Crystal; Space group; System; Theory; Remark; Result
AuHgPb8; C222; on the lattice of AuHgSn8; DFT (r2SCAN); doubtful; density of states at the Fermi level 0.309 states/eV per atom
InAl3N4; Cm; +1% uniaxial strain along [001]; DFT (PBEsol); -; "lattice constant a 11.79 Å; lattice constant b 3.197 Å; lattice constant c 5.630 Å; density 4.472 g/cm³; mean distance to the nearest neighbour 1.923 Å; shortest distance from N to its first shell of neighbours 1.863 Å"
Si2CGe; Cm, monoclinic; -; GFN1-xTB (tight binding); -; density of states within about 0.2 eV of the Fermi level 0.374 states/eV per atom
La3Si2N3O4; Immm; -; HSE03; -; calculated band gap 1.9 eV